Calculated properties

1. substitutional Zn on the Ti site in amorphous Ti42C17N41, average over sites: PBEsol on r²SCAN geometries (remark: not checked against measurements; a learned potential made the glass; some hops end in hardly any well; other atoms move most in some hops; sites were chosen for an easy hop of the host's atom) migration energy for exchange with a neighbouring Ti vacancy 0.39 eV